| compound | case | functional | remark | equilibrium trap charge state with E<sub>F</sub> at E<sub>v</sub> of a-ZrO<sub>2</sub> [e] | stable charge state at the CBM of amorphous ZrO<sub>2</sub> [e] |
|---|---|---|---|---|---|
| an O vacancy with added F near the interface of amorphous ZrO2 on amorphous Al2O3 | 0.1 Å into the amorphous Al2O3 from interface 1 | r2SCAN | one site in one model; shallow levels aren't counted | 1 | 0.00 |